Formula, Space group, System, Functional, Photodiode bandwidth [GHz], Quantum efficiency at 450 nm [%], Bandwidth-efficiency product [GHz], Saturation current density [A/cm²]
Ca3LaH9, No. 164, "wavelength: 450, thickness: 1000, diameter: 30, bias: 2, gap: HSE06, bands: semilocal", "a photodiode's simulation (drift-diffusion, with HSE06's gap and AMSET on r2SCAN's bands)", 13.05, 57, 7.50, 2078.4